MoOBr3 adsorbed on Mo/Si-terminated tetragonal MoSi2(110)
functional: rev-vdW-DF2
shortest bond from adsorbate Mo to surface Si: 2.51 Å
shortest bond from adsorbate Mo to surface Mo: 2.88 Å
shortest bond from adsorbate Br to surface Mo: 2.68 Å
shortest bond from adsorbate Br to surface Si: 2.91 Å
shortest bond from adsorbate O to surface Mo: 2.06 Å
Mo-Br bond length within the adsorbate: 2.64 Å